Computed values

| crystal | space group | functional | average volume per atom [A^3/atom] |
|---|---|---|---|
| lithium strontium germanate | Pmn21, orthorhombic | HSE06 | 12 |
| gadolinium uranium oxide GdU2O6 | Imm2, orthorhombic | r2SCAN+U | 13 |
| NaV2O2F5 | I4/mmm | r2SCAN+rVV10 | 11 |
| barium lead mercury fluoride BaPbHgF6 | P3m1, trigonal | r2SCAN | 17 |
| potassium lithium cobalt chloride K2LiCoCl6 | Fm-3m, cubic | r2SCAN+rVV10 | 22 |
| silver yttrium selenide AgYSe2 | P-3m1, trigonal | PBEsol | 23 |
| rubidium vanadium chloride RbVCl6 | F-43m, cubic | r2SCAN | 30 |
| Sr11Bi3N3Te2 | P4/mmm, tetragonal | r2SCAN+rVV10 | 31 |